DFT results

Task: estimate the r2SCAN result for BaAu2Sn4 (P4_2/mnm).
Answer: Ba-site Vzz 1.04 ×10²¹ V/m², Au-site Vzz 5.41 ×10²¹ V/m² and asymmetry parameter η of the Au EFG tensor 0.33

Task: estimate the r2SCAN result for Na2PdPtIn4 (Amm2).
Answer: Pt-site Vzz 11.5 ×10²¹ V/m² and asymmetry parameter η of the Pt EFG tensor 0.85

Task: estimate the r²SCAN+rVV10 shifted to the HSE06 gap result for BS2F3 (C2/c).
Answer: Vd 11

Task: estimate the r2SCAN result for PtCuAg2 (P4mm).
Answer: Pt-site Vzz 5.39 ×10²¹ V/m² and asymmetry parameter η of the Pt EFG tensor 0.00